First-principles data

According to r2SCAN+rVV10, the reaction Br* + H* → HBr(g) (recombinative desorption) at the two atoms of the upper terrace's last dimer (Ge-Br and Ge-H) on 2×1-reconstructed Si(001) with rebonded SB steps, otherwise H-terminated (4.73 nm² surface cell) (remark: the saddle may be that of another motion) has a zero-point energy correction to the activation energy of -0.05 eV.
According to r2SCAN+rVV10, AlMe2Cl adsorbed on graphite(0001) (molecular adsorbate, areal density 0.77 nm⁻²) has a closest-contact distance between adsorbate Al and surface C atoms not bonded to each other of 3.11 Å and a largest change in Al-Cl bond length on adsorption of 0.012 Å.
At the optB88-vdW//rev-vdW-DF2 level, dissociation of adsorbed SiClOH into SiOH* and Cl* on Si-terminated t-MoSi₂(112) (tetragonal) (remark: the same calculation in rev-vdW-DF2 missed its lab check) shows an ETS − EIS, with the adsorbed reactant as initial state of 0.38 eV.
According to r2SCAN+rVV10, the reaction N-Zr(C5H5)(NMe2)2* + NH3 → N-Zr(C5H5)(NH2)(NMe2)* + HNMe2 (co-reactant's ligand exchange; following N-H* + ZrCp(NMe2)3 → N-Zr(C5H5)(NMe2)2* + HNMe2; the grafted Zr is bonded to one NH of the surface) on β-Si₃N₄(0001) surface with 6.0 NH₂/nm² and 6.0 NH/nm² (1.50 nm² surface cell) has a Bader charge of the reacting Zr atom at the transition state of 2.36 e and a Bader charge of the reacting H atom at the transition state of 0.49 e.
At the transition-state theory on CCSD(T)//PBE0-D3(BJ) level, the gas-phase reaction SiH3Me + HF → SiH2MeF + H2 (remark: not checked against measurements; the barrier from the reactants' complex may be much higher) shows a log10 of the pseudo-first-order rate constant in s⁻¹ at 100 Pa of co-reactant and 200 °C of -11.1, a log10 of the pseudo-first-order rate constant in s⁻¹ at 100 Pa of co-reactant and 300 °C of -8.5 and a log10 of the pseudo-first-order rate constant in s⁻¹ at 100 Pa of co-reactant and 400 °C of -6.6.
According to HSE06 (partly with r2SCAN force constants) + T-matrix and Boltzmann transport, a Hf dopant on a Be site in wurtzite beryllia (1E20 defects/cc, defect charge +2, free-carrier scattering off) (remark: the same calculation in r2SCAN missed its lab check on dopants that give free carriers; the defect's scattering is probably a little low; rough, as a distortion around the defect is nearly unstable) has an average phonon-defect scattering rate at 3 THz due to force-constant changes only of 5.4 ns⁻¹, an average phonon-defect scattering rate at 4 THz due to force-constant changes only of 86 ns⁻¹, an average phonon-defect scattering rate at 6 THz due to force-constant changes only of 240 ns⁻¹, an average phonon-defect scattering rate at 8 THz due to force-constant changes only of 220 ns⁻¹, an average phonon-defect scattering rate at 12 THz due to force-constant changes only of 110 ns⁻¹ and an average phonon-defect scattering rate at 16 THz due to force-constant changes only of 100 ns⁻¹.
At the r2SCAN+rVV10 with HSE06 band edges level, the C interstitial in cubic gallium antimonide (remark: an unsure finite-size correction; a lower state may be missing; not converged with the cell's size; unreliable, as a larger cell changes the relaxation energy greatly) shows a Franck–Condon shift for hole capture at charge -1 of 0.74 eV and a mean energy of the phonons coupled to hole capture by a centre of charge -1 of 13 meV.
According to r2SCAN+rVV10, an F atom (in a molecule with no bond to the surface; bonded to N; one of 2 alike) of intact adsorbed NF3 on F-terminated amorphous Al₂O₃ (7.2 F nm⁻²) (coverage = 0.90/nm2) (remark: one small patch, and a learned potential made the glass; the surface is metastable, as it has a lower form; partly dissociated, with a bond stretched by over 18%; at best metastable, as a reacted form is lower) has an interatomic distance between bonded F and N atoms of 1.32 Å and a height above the topmost non-hydrogen atom of the adsorbate-free surface of 0.8 Å.